Q: What does DFT-PBEsol give for a (10-10)-oriented surface of WCo5 in P-62m (3.8 Å film)?
A: The mean nearest-neighbour distance is 2.401 angstrom, the vertical distance between the film's topmost and bottommost nuclei is 2.411 angstrom and the minimum interatomic distance is 2.371 angstrom.

Q: What does DFT-r2SCAN give for a (010)-oriented surface of Zr3NbN3 in Cmcm (9.0 Å film)?
A: The mean nearest-neighbour distance is 2.175 angstrom, the vertical distance between the film's topmost and bottommost nuclei is 7.203 angstrom and the minimum interatomic distance is 2.027 angstrom.